We ran HSE06 on Mn on Ga's site next to interstitial N in wurtzite GaN (space group P63mc) (charge +1, spin 2, about Cs symmetry) (remark: a state with opposed spins is lower; not HSE06's ground state) and found that its N↑ − N↓ summed over all Ga atoms is 0.13 electrons, its N↑ − N↓ summed over all Mn atoms is 3.18 electrons and its N↑ − N↓ summed over all N atoms is 0.69 electrons.

We ran DD-PBE0 on HSE06 geometries on a rhenium dopant on a gallium site in monoclinic Ga2O3 (spin-1 defect with charge +2, at the gallium site surrounded by 6 oxygen atoms at an average of 2.00 Å, symmetry close to C1) and found that its N↑ − N↓ summed over all Ga atoms is 0.06 electrons, its N↑ − N↓ summed over all O atoms is 0.43 electrons and its N↑ − N↓ summed over all Re atoms is 1.51 electrons.

When an oxygen dopant on a phosphorus site paired with a magnesium dopant on a gallium site in GaP (spin-1/2 center with charge -1, near-Cs symmetry) is calculated with r2SCAN on HSE06 geometries, the N↑ − N↓ summed over all Ga atoms is 0.56 electrons, the N↑ − N↓ summed over all Mg atoms is 0.03 electrons, the N↑ − N↓ summed over all O atoms is 0.10 electrons and the N↑ − N↓ summed over all P atoms is 0.31 electrons.

We ran PBEsol on HSE06 geometries on Ga on Ge's site next to Si on Ge's site in rutile GeO2 (space group P42/mnm) (charge 0, spin 1/2, about Cs symmetry) and found that its N↑ − N↓ summed over all Ga atoms is 0.00 electrons, its N↑ − N↓ summed over all Ge atoms is -0.03 electrons, its N↑ − N↓ summed over all O atoms is 1.04 electrons and its N↑ − N↓ summed over all Si atoms is -0.01 electrons.

When a germanium dopant on a silicon site paired with a gallium dopant on a silicon site in alpha-quartz SiO2 (space group P3_221, #154) (q = 0, S = 1/2, approximately C1 symmetry) is calculated with PBEsol on HSE06 geometries (remark: HSE06, which gave the structure, may spread the hole too far), the N↑ − N↓ summed over all Ga atoms is -0.01 electrons, the N↑ − N↓ summed over all Ge atoms is -0.01 electrons, the N↑ − N↓ summed over all O atoms is 1.02 electrons and the N↑ − N↓ summed over all Si atoms is 0.00 electrons.

When the oxygen vacancy paired with a gallium dopant on a zirconium site in baddeleyite (ZrO2) (-2 charge state, spin-1/2, at the O site with 3 Zr neighbors at an average distance of 2.09 Å, near-C1 symmetry) is calculated with r2SCAN on HSE06 geometries, the N↑ − N↓ summed over all Ga atoms is 0.06 electrons, the N↑ − N↓ summed over all O atoms is 0.29 electrons and the N↑ − N↓ summed over all Zr atoms is 0.65 electrons.

We ran DD-PBE0 on HSE06 geometries on W on In's site next to Zn on Ga's site in InGaZnO4 (space group P2/m) (Ga and Zn ordered in rows, charge +1, spin 1/2, on the In site with 6 O at a mean 2.19 Å, about C1 symmetry) and found that its N↑ − N↓ summed over all Ga atoms is 0.01 electrons, its N↑ − N↓ summed over all In atoms is 0.03 electrons, its N↑ − N↓ summed over all O atoms is 0.19 electrons, its N↑ − N↓ summed over all W atoms is 0.77 electrons and its N↑ − N↓ summed over all Zn atoms is 0.01 electrons.

We ran HSE06 on a tungsten dopant on a hafnium site paired with a gallium dopant on a hafnium site in ordered Hf0.5Zr0.5O2 (space group Pc, #7) (polar orthorhombic phase, Hf/Zr in alternating (001) planes, q = -1, S = 1, approx. C1 symmetry) and found that its N↑ − N↓ summed over all Ga atoms is 0.01 electrons, its N↑ − N↓ summed over all Hf atoms is 0.02 electrons, its N↑ − N↓ summed over all O atoms is 0.40 electrons, its N↑ − N↓ summed over all W atoms is 1.51 electrons and its N↑ − N↓ summed over all Zr atoms is 0.06 electrons.